First-principles data

Zr2W2C3 (space group R-3m, #166), iron replacing tungsten (FeW), 1 in 8 | r2SCAN | substitution energy: 1.17 eV
Pd5Al3 (space group Pbam), Au substituting for Pd (next to 5 Al and 7 Pd), 1 in 20 | r2SCAN | substitution energy: 0.79 eV
ordered In1.5Ga0.5O3 (space group R-3, #148), germanium replacing gallium (GeGa) (site 2 of 2), 1 in 4 | HSE06 (remark: doubtful: it includes the strain energy of another functional's geometry) | substitution energy: 1.58 eV
In5AlAs6 (space group Pm), Si substituting for In (site 5 of 5), 1 in 10 | r²SCAN+SOC (remark: doubtful) | substitution energy: 1.45 eV
Y2PdSe (space group R-3m), Te substituting for Se, 1 in 7 | PBEsol | substitution energy: 0.81 eV
Mg2NbIn (space group P4/mmm), Cd substituting for In, 1 in 8 | SG4 | substitution energy: 0.35 eV
MgZr2N3 (space group Pnma, #62), cadmium replacing magnesium (CdMg), 1 in 8 | r2SCAN | substitution energy: 3.31 eV
Ba3TiSn2O9 (space group P-3m1, #164), gallium replacing tin (GaSn), 1 in 4 | SCAN+rVV10 (remark: doubtful: it includes the strain energy of another functional's geometry) | substitution energy: 1.59 eV
ordered LiSn0.5Ge0.5S2 (space group Cm, #8), silicon replacing germanium (SiGe), 1 in 4 | PBEsol | substitution energy: -1.02 eV
Y3Ag3SnSe8 (space group R-3m, #166), platinum replacing silver (PtAg), 1 in 6 | HSE06 (remark: doubtful: it includes the strain energy of another functional's geometry) | substitution energy: 0.85 eV
Mg3Sc9O2 (space group P-3m1), Cu substituting for Mg (site 2 of 2), 1 in 6 | MACE-MPA-0 (machine-learned potential) | substitution energy: -0.03 eV
ZrAuGa (space group Pnma), Pb substituting for Ga, 1 in 8 | MACE-MPA-0+D3(BJ) (machine-learned potential) | substitution energy: 1.51 eV